Formula	System	Method	Remark	Initial-state Ga 1s binding-energy shift (relative to its element's mean in the defect-free film) [eV]	Initial-state Ga 1s binding-energy shift (relative to the same atom without the defect) [eV]
amorphous InGaZnO4 (a-InGaZnO4)	Ga atom (bonded to 4 O; 3.67 Å from the defect) at an O vacancy (charge 0; the missing O was bonded to 1 In and 3 Zn; nearest metals Zn at 1.6 Å, Zn at 1.8 Å, In at 1.9 Å, Zn at 2.5 Å and Ga at 3.3 Å)	r²SCAN	not checked against measurements; a learned potential made the glass; with the core hole its sign may differ	-0.13	-0.02